{"compound": "perovskite potassium nickel trifluoride", "system": "-0.75% biaxial strain in the (001) plane", "method": "DFT-PBEsol", "remark": "doubtful", "m_h* (harmonic average over directions) [m0]": 7.327}
{"compound": "Au3 In1 Sn3", "space_group": "#148", "method": "DFT-PBEsol", "cell volume per atom [Å3/atom]": 24.3}
{"compound": "Ti3NiTe6", "space_group": "R-3", "method": "PBEsol+DMFT", "largest long-lived d-shell local moment in the paramagnetic state [μB]": 0.226, "largest unscreened (instantaneous) d-shell local moment [μB]": 1.609, "quasiparticle mass enhancement factor m*/m_b": 1.342}
{"compound": "U2 Zr1", "space_group": "#191", "method": "SCAN", "theoretical VBM–CBM gap [eV]": 0.00}
{"compound": "Al1 Ge1 Mg2 Sr1", "space_group": "#107", "method": "PET-MAD-S 1.6 (machine-learned potential)", "elastic stiffness constant C44 [GPa]": 38.40, "isotropic Poisson ratio (VRH)": 0.206, "polycrystalline longitudinal sound velocity [km s⁻¹]": 5.114, "transverse wave speed c_T in a polycrystalline solid [km s⁻¹]": 3.113, "Debye temperature from elastic constants [K]": 353.2}
{"compound": "Ag1 Bi1 Se4 Si1", "space_group": "#82", "method": "MS2", "cell volume per atom [Å3/atom]": 27.3}
{"compound": "B3 In1 N3 P1", "space_group": "#38", "method": "SCAN", "remark": "doubtful", "R at 589 nm [%]": 30.70, "n at 589 nm": 2.345}
{"compound": "Cr8 Hf2 Ta1 W1", "space_group": "#115", "method": "DFT-HSE06", "theoretical VBM–CBM gap [eV]": 0.00}